Simulation summary

Task: estimate the r2SCAN+D3(BJ) result for Ga substituting for In (next to 1 In and 3 Te) in In2TeSe (P-6m2) (1 in 16).
Answer: unit-cell parameter a 4.159 Å, unit-cell parameter c 17.26 Å, average nearest-neighbor distance at the 4-coordinate dopant site 2.654 Å and ΔV_atom/V_atom -1.024 %